| crystal | symmetry | system | functional | remark | result |
|---|---|---|---|---|---|
| β-Si3N4 | P63/m, hexagonal | aluminum on the silicon site, charge 0, spin 1/2, about Cs symmetry, nucleus: Si with 4 N at 1.72 to 1.74 Å, 4.31 Å from the atom with the most spin, mean of 2 alike | DD-PBE0 on HSE06 geometries | - | net unpaired spin inside the atomic Voronoi polyhedron 0.000 electrons |
| m-HfO2 | - | sulfur on the oxygen site, charge +3, spin 1/2, on the O site with 3 Hf at a mean 2.08 Å, about C1 symmetry, nucleus: Hf with 7 O at 2.09 to 2.25 Å and 1 S at 2.61 Å, 2.61 Å from the atom with the most spin | DFT-HSE06 | this charge is never the stable one | net unpaired spin inside the atomic Voronoi polyhedron 0.003 electrons; d contribution to the site's PAW-sphere spin magnetisation 0.001 electrons |